Simulation summary

crystal; symmetry; system; theory; e-ph resistivity at 300 K (I ∥ ab) [μΩ-cm]; phonon-limited resistivity along the c axis at 300 K [μΩ-cm]; electron-phonon coupling constant λ; electronic MFP λe (T = 300 K) [nm]
Pt-In compound PtIn2; I4/mcm, #140; on the lattice of RhIn2; PBEsol; 15.38; 26.42; 0.877; 7.283
ZrNbGe2Sb2; P4mm; -; r2SCAN; 21.87; 114.7; 0.297; 9.726